monoclinic Eu(OH)F [C2/m, #12] by r2SCAN meta-GGA => separation of the two highest valence bands in the VBM spin channel 0.00 eV